DFT results

## Y6Sb5 (space group C2/m, no. 12)
r2SCAN meta-GGA results
magnetic moment per atom: 0.0 Bohr magnetons per atom

## henmilite (Ca2Cu[B(OH)4]2(OH)4)
r²SCAN+rVV10 results
magnetic moment per atom: 0.0 Bohr magnetons per atom

## Ag3PS4 (space group I-42m)
HSE06 hybrid DFT results
magnetic moment per atom: 0.0 Bohr magnetons per atom

## Ti15VO24 (space group P1)
HSE06 hybrid DFT results
magnetic moment per atom: 0.0 Bohr magnetons per atom

## ZnAlCrO4 (space group Imma, no. 74)
HSE06 hybrid DFT results
magnetic moment per atom: 0.0 Bohr magnetons per atom

## C2N2SeS2 (space group Pnma, no. 62)
r²SCAN+rVV10 results
magnetic moment per atom: 0.0 Bohr magnetons per atom

## MnNi9Ga2 (space group P4/mmm, no. 123)
r2SCAN meta-GGA results
magnetic moment per atom: 0.6 Bohr magnetons per atom

## Ruddlesden-Popper SrLa2Al2O7 (space group I4/mmm)
HSE06 hybrid DFT results
magnetic moment per atom: 0.0 Bohr magnetons per atom

## orthorhombic BaPbO3
r2SCAN meta-GGA results
magnetic moment per atom: 0.0 Bohr magnetons per atom

## NaHfSe2 (space group P-3m1, no. 164)
r2SCAN meta-GGA results
magnetic moment per atom: 0.0 Bohr magnetons per atom

## Sc5GeS4 (space group I4/m)
r2SCAN meta-GGA results
magnetic moment per atom: 0.0 Bohr magnetons per atom

## CaSc2F8 (space group I-42m, no. 121)
r2SCAN meta-GGA results
magnetic moment per atom: 0.0 Bohr magnetons per atom

## K2Hg3F8 (space group C2/m, no. 12)
r2SCAN meta-GGA results
magnetic moment per atom: 0.0 Bohr magnetons per atom

## LaNiSn3 (space group I4mm, no. 107)
r²SCAN+rVV10 results
magnetic moment per atom: 0.0 Bohr magnetons per atom

## RbBSe3 (space group P21/c)
r2SCAN meta-GGA results
magnetic moment per atom: 0.0 Bohr magnetons per atom

## Ca3Mo2O7 (space group Cc)
r²SCAN+U+rVV10 results
magnetic moment per atom: 0.0 Bohr magnetons per atom